Formula  Space group  Theory  Remark  Density of states within about 0.4 eV of the Fermi level [states/eV per atom]
RbRaF6  P3  hybrid DFT (HSE06)  doubtful: the cells may differ in a second way, such as a distortion that only some of them made, so their differences needn't come from the stated change  0.329